Relaxed structures from a DFT study of Al(N(CH3)2)2(dmap) adsorbed on Al/Cu-terminated η2-CuAl(001) (axes b < c < a)

They can include metastable forms and reference structures, such as a clean host or a free molecule. Learned potentials proposed many of the starting structures, and made any amorphous part.

A slab (Al73C9Cu66H24N3O), relaxed in rev-vdW-DF2 with the first 96 atoms held:
176
Lattice="12.7364 0 0 -3.9308 11.6078 0 0 0 30" pbc="T T F"
Al 2.988 1.012 6
Al 9.356 1.012 6
Cu 0.957 2.48 6.026
Cu 7.325 2.48 6.026
Al 1.677 4.881 6
Al 8.045 4.881 6
Cu -0.354 6.35 6.026
Cu 6.015 6.35 6.026
Al 0.367 8.75 6
Al 6.735 8.75 6
Cu -1.664 10.219 6.026
Cu 4.704 10.219 6.026
Al 0.236 0.08 6.053
Al 6.604 0.08 6.053
Al -1.074 3.949 6.053
Al 5.294 3.949 6.053
Al -2.385 7.819 6.053
Al 3.984 7.819 6.053
Cu 3.058 3.192 7.314
Cu 9.426 3.192 7.314
Cu 1.748 7.061 7.314
Cu 8.116 7.061 7.314
Cu 0.438 10.931 7.314
Cu 6.806 10.931 7.314
Cu 5.284 1.789 7.399
Cu 11.652 1.789 7.399
Cu 3.973 5.659 7.399
Cu 10.341 5.659 7.399
Cu 2.663 9.528 7.399
Cu 9.031 9.528 7.399
Al 0.909 2.464 8.638
Al 7.277 2.464 8.638
Al -0.401 6.334 8.638
Al 5.967 6.334 8.638
Al -1.711 10.203 8.638
Al 4.657 10.203 8.638
Al 3.487 1.181 8.86
Al 9.855 1.181 8.86
Al 2.177 5.05 8.86
Al 8.545 5.05 8.86
Al 0.866 8.919 8.86
Al 7.235 8.919 8.86
Al 4.754 3.767 9.083
Al 11.123 3.767 9.083
Al 3.444 7.636 9.083
Al 9.812 7.636 9.083
Al 2.134 11.505 9.083
Al 8.502 11.505 9.083
Cu 1.69 0.572 10.321
Cu 8.059 0.572 10.321
Cu 0.38 4.442 10.321
Cu 6.748 4.442 10.321
Cu -0.93 8.311 10.321
Cu 5.438 8.311 10.321
Cu 2.605 3.039 10.406
Cu 8.974 3.039 10.406
Cu 1.295 6.908 10.406
Cu 7.663 6.908 10.406
Cu -0.015 10.777 10.406
Cu 6.353 10.777 10.406
Al 3.986 1.35 11.72
Al 10.354 1.35 11.72
Al 0.37 2.282 11.668
Al 6.738 2.282 11.668
Cu 4.707 3.75 11.694
Cu 11.075 3.75 11.694
Al 2.676 5.219 11.72
Al 9.044 5.219 11.72
Al -0.941 6.151 11.668
Al 5.427 6.151 11.668
Cu 3.397 7.62 11.694
Cu 9.765 7.62 11.694
Al 1.366 9.088 11.72
Al 7.734 9.088 11.72
Al -2.251 10.02 11.668
Al 4.117 10.02 11.668
Cu 2.086 11.489 11.694
Cu 8.455 11.489 11.694
Cu 1.75 0.593 12.982
Cu 8.119 0.593 12.982
Cu 0.44 4.462 12.982
Cu 6.808 4.462 12.982
Cu -0.87 8.331 12.982
Cu 5.498 8.331 12.982
Cu 2.666 3.059 13.067
Cu 9.034 3.059 13.067
Cu 1.355 6.928 13.067
Cu 7.723 6.928 13.067
Cu 0.045 10.798 13.067
Cu 6.413 10.798 13.067
Al 4.659 3.734 14.305
Al 11.028 3.734 14.305
Al 3.349 7.604 14.305
Al 9.717 7.604 14.305
Al 2.039 11.473 14.305
Al 8.407 11.473 14.305
Al -0.463 6.324 14.544
Al 5.901 6.309 14.541
Al 0.86 2.431 14.556
Al 7.251 2.414 14.615
Al -1.751 10.191 14.573
Al 4.604 10.224 14.61
Al 3.446 1.183 14.715
Al 9.802 1.166 14.74
Al 0.829 8.89 14.727
Al 2.104 5.029 14.782
Al 8.473 5.053 14.758
Al 7.187 8.872 14.765
Cu 5.43 1.814 16.101
Cu 11.79 1.847 16.063
Cu 4.12 5.707 16.072
Cu 10.487 5.705 16.053
Cu 2.798 9.603 16.101
Cu 9.193 9.577 16.093
Cu 1.179 0.377 16.189
Cu -0.103 4.279 16.156
Cu 6.279 4.263 16.177
Cu -1.429 8.163 16.173
Cu 4.957 8.163 16.173
Cu 7.5 0.391 16.407
Al 3.944 3.491 17.092
Al 10.314 3.499 17.127
Al 2.633 7.362 17.087
Al 9.052 7.37 17.141
Al 7.646 11.219 17.056
Cu 3.253 1.143 17.169
Cu 9.667 1.129 17.229
Cu 0.671 8.82 17.195
Al 1.283 2.6 17.327
Cu 1.994 4.989 17.306
Cu 8.383 5.025 17.275
Al -0.016 6.46 17.316
Al 6.378 6.469 17.314
Cu 7.089 8.83 17.281
Al 1.237 11.208 17.306
Al 7.663 2.692 17.525
Al -1.327 10.327 17.478
Al 5.1 10.262 17.505
Al 7.362 0.332 18.887
O 1.698 11.412 19.177
H 3.012 8.972 19.438
N 7.345 2.169 19.508
H 5.228 2.36 19.509
H 9.066 10.3 19.53
N 4.53 10.458 19.496
H 0.989 0.328 19.568
N -1.557 10.332 19.634
H 3.323 0.6 19.802
H -2.361 8.389 19.802
H 10.15 0.063 19.939
H 9.427 2.245 19.936
H 6.121 3.851 19.938
H -0.59 8.449 19.872
H 4.636 8.371 19.868
C 3.926 9.208 20.002
C -2.878 10.918 19.978
C 6.1 2.751 20.052
H 1.041 9.693 20.104
C -1.507 8.96 20.194
C 8.478 2.622 20.345
H 6.423 9.942 20.322
C 0.963 10.785 20.253
C 5.704 10.782 20.334
C -0.521 11.213 20.274
H 8.532 3.725 20.352
H 5.991 2.52 21.126
H 3.682 9.279 21.077
H -3.006 10.948 21.076
H -1.566 8.995 21.297
H -0.825 11.311 21.334
H 8.359 2.265 21.384
H 5.398 10.971 21.38
H 2.684 11.068 21.563
C 1.591 11.174 21.59
H 5.28 0.608 21.846
H 1.206 10.526 22.391

A slab (Al73C9Cu66H24N3O), relaxed in rev-vdW-DF2 with the first 96 atoms held:
176
Lattice="12.7364 0 0 -3.9308 11.6078 0 0 0 30" pbc="T T F"
Al 2.988 1.012 6
Al 9.356 1.012 6
Cu 0.957 2.48 6.026
Cu 7.325 2.48 6.026
Al 1.677 4.881 6
Al 8.045 4.881 6
Cu -0.354 6.35 6.026
Cu 6.015 6.35 6.026
Al 0.367 8.75 6
Al 6.735 8.75 6
Cu -1.664 10.219 6.026
Cu 4.704 10.219 6.026
Al 0.236 0.08 6.053
Al 6.604 0.08 6.053
Al -1.074 3.949 6.053
Al 5.294 3.949 6.053
Al -2.385 7.819 6.053
Al 3.984 7.819 6.053
Cu 3.058 3.192 7.314
Cu 9.426 3.192 7.314
Cu 1.748 7.061 7.314
Cu 8.116 7.061 7.314
Cu 0.438 10.931 7.314
Cu 6.806 10.931 7.314
Cu 5.284 1.789 7.399
Cu 11.652 1.789 7.399
Cu 3.973 5.659 7.399
Cu 10.341 5.659 7.399
Cu 2.663 9.528 7.399
Cu 9.031 9.528 7.399
Al 0.909 2.464 8.638
Al 7.277 2.464 8.638
Al -0.401 6.334 8.638
Al 5.967 6.334 8.638
Al -1.711 10.203 8.638
Al 4.657 10.203 8.638
Al 3.487 1.181 8.86
Al 9.855 1.181 8.86
Al 2.177 5.05 8.86
Al 8.545 5.05 8.86
Al 0.866 8.919 8.86
Al 7.235 8.919 8.86
Al 4.754 3.767 9.083
Al 11.123 3.767 9.083
Al 3.444 7.636 9.083
Al 9.812 7.636 9.083
Al 2.134 11.505 9.083
Al 8.502 11.505 9.083
Cu 1.69 0.572 10.321
Cu 8.059 0.572 10.321
Cu 0.38 4.442 10.321
Cu 6.748 4.442 10.321
Cu -0.93 8.311 10.321
Cu 5.438 8.311 10.321
Cu 2.605 3.039 10.406
Cu 8.974 3.039 10.406
Cu 1.295 6.908 10.406
Cu 7.663 6.908 10.406
Cu -0.015 10.777 10.406
Cu 6.353 10.777 10.406
Al 3.986 1.35 11.72
Al 10.354 1.35 11.72
Al 0.37 2.282 11.668
Al 6.738 2.282 11.668
Cu 4.707 3.75 11.694
Cu 11.075 3.75 11.694
Al 2.676 5.219 11.72
Al 9.044 5.219 11.72
Al -0.941 6.151 11.668
Al 5.427 6.151 11.668
Cu 3.397 7.62 11.694
Cu 9.765 7.62 11.694
Al 1.366 9.088 11.72
Al 7.734 9.088 11.72
Al -2.251 10.02 11.668
Al 4.117 10.02 11.668
Cu 2.086 11.489 11.694
Cu 8.455 11.489 11.694
Cu 1.75 0.593 12.982
Cu 8.119 0.593 12.982
Cu 0.44 4.462 12.982
Cu 6.808 4.462 12.982
Cu -0.87 8.331 12.982
Cu 5.498 8.331 12.982
Cu 2.666 3.059 13.067
Cu 9.034 3.059 13.067
Cu 1.355 6.928 13.067
Cu 7.723 6.928 13.067
Cu 0.045 10.798 13.067
Cu 6.413 10.798 13.067
Al 4.659 3.734 14.305
Al 11.028 3.734 14.305
Al 3.349 7.604 14.305
Al 9.717 7.604 14.305
Al 2.039 11.473 14.305
Al 8.407 11.473 14.305
Al 0.841 2.423 14.546
Al 7.211 2.444 14.56
Al -0.472 6.326 14.556
Al 5.941 6.319 14.604
Al -1.735 10.192 14.605
Al 4.63 10.193 14.602
Al 0.819 8.885 14.737
Al 7.202 8.911 14.708
Al 3.406 1.182 14.769
Al 9.783 1.184 14.754
Al 2.109 5.022 14.78
Al 8.486 5.001 14.76
Cu 5.417 1.832 16.068
Cu 11.79 1.825 16.074
Cu 4.126 5.698 16.098
Cu 10.475 5.703 16.07
Cu 2.805 9.586 16.081
Cu 9.176 9.583 16.059
Cu 1.192 0.366 16.241
Cu 7.558 0.384 16.218
Cu -0.109 4.267 16.156
Cu 6.243 4.296 16.233
Cu 4.921 8.129 16.181
Cu -1.475 8.159 16.248
Al 2.574 7.342 17.009
Al 3.956 3.478 17.146
Al 10.326 3.492 17.135
Al 8.935 7.351 17.085
Al 1.277 11.218 17.111
Al 7.652 11.207 17.121
Cu 0.643 8.861 17.211
Cu 7.028 8.863 17.151
Cu 3.291 1.095 17.275
Cu 9.664 1.108 17.252
Al 1.3 2.586 17.315
Al 7.671 2.595 17.329
Cu 1.982 4.971 17.295
Cu 8.356 4.986 17.262
Al -0.03 6.453 17.323
Al 4.955 10.303 17.538
Al 6.292 6.454 17.579
Al -1.444 10.29 17.615
H 3.131 8.572 19.39
Al 6.35 8.666 19.398
H 3.851 6.609 19.478
N 4.796 9.896 19.53
N 5.977 6.737 19.585
H 9.654 8.565 19.568
H 8.339 10.791 19.707
N -1.676 10.105 19.826
H -0.559 8.3 19.911
H 0.422 9.784 19.88
H 2.73 10.218 19.901
H 3.3 0.316 19.997
H 8.04 6.415 20.036
C 3.485 9.415 19.998
H 6.092 11.525 20.005
H 1.538 0.486 20.066
H 4.65 5.14 20.052
C 4.682 6.245 20.095
H 8.293 0.264 20.2
H 6.993 4.995 20.283
C -0.494 9.33 20.284
C -2.889 9.352 20.316
C 5.136 11.095 20.335
C 7.051 6.092 20.387
C -1.552 11.47 20.39
O 7.518 9.099 20.627
C 8.518 10.094 20.564
H 4.521 6.553 21.144
H 3.529 9.104 21.058
H -2.622 8.846 21.263
H -0.456 9.329 21.388
H 5.206 10.836 21.405
H 6.953 6.365 21.452
H -1.5 11.432 21.492
H 0.309 0.152 21.892
C 8.463 10.878 21.877
H 7.434 11.218 22.047
H 8.741 10.216 22.712
